Calculated properties

GFN1-xTB (tight binding) run on GeTi3O8 (P312) finished: theoretical minimum direct band gap = 3.178 eV